| Crystal | Space group | System | Functional | Result |
|---|---|---|---|---|
| HfZr2N3 | P21/m | - | WC | mean density of states in a window of roughly ±0.4 eV centred on EF 0.318 states/eV per atom |
| Sc3Ni8Sn | Cm | neutral Ni vacancy (V_{Ni}) (site 1 of 4), cell size N_atoms = 36 | DFT-PBEsol | mean density of states in a window of roughly ±0.4 eV centred on EF 0.870 states/eV per atom |
| Mn3SnN | Pm-3m | S substituting for N, 1 in 7 | DFT-PBEsol | mean density of states in a window of roughly ±0.4 eV centred on EF 0.976 states/eV per atom; spin polarization around the Fermi energy -14.48 %; total spin magnetic moment of the cell 17.93 Bohr magnetons; max. atomic spin moment ms 0.880 Bohr magnetons |
| Sc2MnNi2 | C2/m | neutral Mn-on-Sc antisite, 30-atom cell | DFT-r2SCAN | mean density of states in a window of roughly ±0.4 eV centred on EF 0.695 states/eV per atom; spin polarization around the Fermi energy -0.90 %; total spin magnetic moment of the cell 4.2 Bohr magnetons; max. atomic spin moment ms 4.195 Bohr magnetons |